V₂Pt₅NiSi₈ (vanadium platinum nickel silicide) (Pm); r2SCAN; magnetization M 0.23 μ_B/atom